First-principles data

With TASK, we obtain for an O vacancy with added N near the interface of amorphous HfO2 on amorphous InGa3Zn2O8 (1.4 Å into the amorphous InGa3Zn2O8 from interface 1) (remark: one site in one model; the glass itself may hold the carrier; the passivant doesn't stay bonded at the defect; the defect moves or rebonds away from this site; a nearby site is lower; a lower state of another sort isn't counted; includes a wider rearrangement of the stack; an unsure charge correction; its depth differs with its charge; the same calculation in HSE06 missed its lab check) a thermodynamic charge-state transition energy (+4/+3) measured from the valence band top of amorphous InGa3Zn2O8 of 1.80 eV.